ruthenium platinum phosphide (RuPtP) (space group F$\bar{4}$3m, cubic), (110)-oriented surface, t$_{film}$ = 7.8 Å; hybrid DFT (HSE06) (remark: doubtful: it includes the strain energy of another functional's geometry); surface energy: 1.84 J/m²